| crystal | symmetry | case | method | remark | vacancy trapping energy of interstitial carbon neglecting zero-point energy (positive when trapping is favorable) [eV] | binding energy E_b between the vacancy and the C interstitial (zero-point vibrations included, positive if binding is favourable) [eV] |
|---|---|---|---|---|---|---|
| tetragonal ruthenium oxide (RuO2) | P42/mnm | V_Ru–C complex, carbon with 3 O in its first coordination shell | DFT (r2SCAN) | not checked against measurements; run without spin, though r2SCAN would give the crystal moments | 4.23 | 4.21 |